DFT (PBEsol) gives Pt2Ag3Ti3 (R-3m, No. 166) ((1+1) SL) a volume of 16 A^3/atom.
TPSS gives GaAlNi2Fe4 (P-4m2, No. 115) ((2+2) SL) an electronic density of states near the Fermi level (within about 0.4 eV) of 0.580 states/eV per atom, a spin polarization near EF of -15.47 % and a highest spin magnetic moment among all atomic sites of 2.632 μB.